First-principles data

Calculations on Si(Ge) (site 1 of 3) in Nb₃Ti₃Ge₄ (space group C2) (1-in-12 replacement) with r2SCAN yield a density of states N(E) averaged over approximately EF ± 0.4 eV of 0.404 states/eV per atom.
With r2SCAN, we obtain for neutral V(Ta) in Ni₄RhTa (space group F4̄3m) (cell size N_atoms = 24) a density of states N(E) averaged over approximately EF ± 0.4 eV of 1.103 states/eV per atom, a spin polarization near EF of -47.43 %, a total spin magnetic moment of the cell of 9.05 μB and a maximum atom-resolved spin moment of 0.564 μB.
With OFR2, we obtain for ordered Sn₀.₄₃₇₅Ge₀.₁₂₅Si₀.₄₃₇₅ (space group P2) a density of states N(E) averaged over approximately EF ± 0.4 eV of 0.049 states/eV per atom.
With r2SCAN, we obtain for neutral Cu(Mn) in MnCu₃LiS₄ (space group P4̄3m) (cell size N_atoms = 36) (remark: doubtful: the average over energy may be far from the value at the Fermi level itself, and can even change the other way) a density of states N(E) averaged over approximately EF ± 0.4 eV of 0.521 states/eV per atom and a spin polarization near EF of 48.89 %.
Calculations on Li substituting for Cu in YScAgCu (space group P4mm) (1 in 8) with r2SCAN yield a density of states N(E) averaged over approximately EF ± 0.4 eV of 0.741 states/eV per atom.
Calculations on neutral V(Sc) (14-fold site) in ordered Sc₂CuGa₀.₅Al₀.₅ (space group R3̄m) (cell size N_atoms = 32) with HSE06 yield a density of states N(E) averaged over approximately EF ± 0.4 eV of 0.461 states/eV per atom.
With HSE06, we obtain for a neutral Au-on-Zn antisite (5-fold site) in Ba2Au4Zn3Ga (space group P-4m2) (30-atom cell) a density of states N(E) averaged over approximately EF ± 0.4 eV of 0.377 states/eV per atom.
Calculations on Ta2W4Mo (space group R-3m) with r²SCAN-L yield a density of states N(E) averaged over approximately EF ± 0.4 eV of 0.412 states/eV per atom.
Calculations on In(Mg) in SnLaMg (space group P6₃/mmc) (1-in-12 replacement) with LDA yield a density of states N(E) averaged over approximately EF ± 0.4 eV of 0.511 states/eV per atom.
Calculations on Cu(Ge) in Ga₂BaGe₂ (space group P3̄m1) (25% Cu doping) with BLYP yield a density of states N(E) averaged over approximately EF ± 0.4 eV of 0.451 states/eV per atom.
Calculations on Al₂PdPtCa (space group P4/nmm) with r²SCAN+SOC yield a density of states N(E) averaged over approximately EF ± 0.4 eV of 0.443 states/eV per atom.
With BEEF-vdW, we obtain for Pd substituting for Cu in Sr2CuO3 (space group Immm) (1 in 5) a density of states N(E) averaged over approximately EF ± 0.4 eV of 0.112 states/eV per atom.
Calculations on AuBi2Sb (space group R-3m) with N12 yield a density of states N(E) averaged over approximately EF ± 0.4 eV of 0.470 states/eV per atom.
Calculations on SnZr₃Si (space group Cmmm) with r2SCAN yield a density of states N(E) averaged over approximately EF ± 0.4 eV of 0.712 states/eV per atom.
With r2SCAN, we obtain for Au(Pt) (12-fold site) in Sn₂Pt₅ (space group P4/mmm) (1-in-20 replacement) a density of states N(E) averaged over approximately EF ± 0.4 eV of 0.257 states/eV per atom.
Calculations on Bi(Mn) in MnYb₂Se₄ (space group I4₁/amd) (1-in-4 replacement) with MS-B86bl (remark: 4f moments left out) yield a density of states N(E) averaged over approximately EF ± 0.4 eV of 0.221 states/eV per atom, a spin polarization near EF of -33.10 %, a total spin magnetic moment of the cell of 14.65 μB and a maximum atom-resolved spin moment of 4.326 μB.